Simulation summary

When the (11-20) surface of MgHgZnS3 (P3m1) (7.9 Å film) is calculated with DFT (PBEsol), the electron affinity χ is 4.2 eV. We ran DFT (PBEsol) on the (11-20) surface of InGaSb2 (P3m1) (film thickness 11.1 Å) and found that its electron affinity χ is 3.9 eV. We ran DFT (PBEsol) on the (100) surface of scandium(III) phosphate (I-4) (film thickness 14.3 Å) and found that its electron affinity χ is 4.0 eV. We ran DFT-LDA on the (11-20) surface of Pb2SnSSe2 (P3m1) (film thickness 8.6 Å) and found that its electron affinity χ is 4.0 eV. We ran rev-vdW-DF2 on a sheet of GeSb2SeTe3 (R3m) (1 layer) (remark: doubtful) and found that its electron affinity χ is 5.3 eV. When a sheet of MoSSe (Cm) (2 layers) is calculated with r2SCAN+rVV10, the electron affinity χ is 4.3 eV. We ran DFT (r2SCAN) on the (11-20) surface of Al5N2P2As (R3m) (film thickness 3.6 Å) and found that its electron affinity χ is 3.5 eV. When the (110) surface of BaMg2N2 (P2/m) (film thickness 5.4 Å) is calculated with r2SCAN+D4, the electron affinity χ is 2.2 eV.